RhGeSbO6 in P-31c / r²SCAN / 4d-projected electron count per Rh site in the occupied bands 7.3 / Rh 4d-band center vs. VBM (occupied states) -2.24 eV / 4s-projected electron count per Ge site in the occupied bands 0.6 / Ge 4s-band center vs. VBM (occupied states) -9.05 eV / 4p-projected electron count per Ge site in the occupied bands 0.9 / Ge 4p-band center vs. VBM (occupied states) -6.03 eV
CdLaCsPo3 in Cmcm / r²SCAN+rVV10 / mean Bader charge on cesium atoms 0.76 e / mean Bader charge on lanthanum atoms 1.68 e / mean Bader charge on cadmium atoms 0.36 e / mean Bader charge on polonium atoms -0.94 e